Calculated properties

formula	method	transition-state entropy at 298 K and 1 bar (relative to the separated reactants, singlet path) [J/(mol K)]	zero-point contribution to the transition-state enthalpy (relative to the separated reactants, singlet path) [kJ/mol]
gas-phase ligand-exchange reaction MoO2Cl2 + In(CH3)3 → MoO2(CH3)Cl + In(CH3)2Cl	ωB97X-D3(BJ)	-185.7	5.3